* a-Ga-Zn-O (cation ratio Ga:Zn = 1:2), O atom (bonded to 1 Ga and 3 Zn at 1.93 to 2.03 Å), sample 1, generated by quenching, no defect introduced: r2SCAN with semicore states (remark: such values missed their lab check; a learned potential made the glass) ¹⁷O NMR quadrupolar coupling parameter C_Q 1.75 MHz